Computed values

The reaction Ge2H6(g) + H* → GeH3* + GeH4(g) (exchange with a surface group; the molecule's Ge atom gives one of its own H atoms to the leaving group, and takes the surface's) at a surface Si atom on H-covered Si(111) (1.15 nm² supercell) was studied in ωB97M-V//r²SCAN+rVV10 (remark: not checked against measurements), where its energy of adsorption before reaction, with negative values for bound states equals -0.28 eV, its reaction energy ΔE, separated reactants → separated products equals -0.20 eV, its reaction energy to the adsorbed product state, referenced to the separated reactants, before desorption equals -0.41 eV and its desorption energy E_des (gaseous product) equals 0.21 eV.
Within RPBE//r²SCAN+rVV10, the etch step (*O)3Si(OH) + HF(g) → (*O)2SiF(OH) + *OH (HF breaking the Si-O back bond) on amorphous SiO2 with 4.1 OH per nm² (at a site where one Si atom starts bonded to O at 1.59, O at 1.61, O at 1.64, O at 1.65 Å, 1.45 nm² cell) (remark: not checked against measurements; one patch of a glass that a learned potential made; one site of one small amorphous model; the surface is metastable, as it has a lower form) is found to have an energy of adsorption before the reaction step (negative if bound) of -0.43 eV, a ΔE_rxn (separated reactants → product) of 0.32 eV and a lowest reaction energy found among the sites, separated reactants to product of -1.25 eV.